DFT results

At the LDA level, monoclinic MgZn3O4 (space group C2/m) shows an E_f of -1.94 eV atom⁻¹.
According to LDA+SOC, ZrAu2 (space group I4/mmm) has a D(E) averaged from about 0.2 eV below to about 0.2 eV above EF of 0.553 states/eV per atom and a Fermi-surface average of vF of 2.434 10⁵ m/s.
According to PET-MAD-S 1.6 (machine-learned potential), PdIrGe (space group P63/mmc) (at 8 GPa) has a V/N of 14.0 Å3/atom.
According to PBE, orthorhombic Pb2FeTaO6 (space group Pmm2) (+2% biaxial strain parallel to (010), zero out-of-plane strain) (remark: not the ground state) has a net magnetic moment μ of 0.45 μB per atom.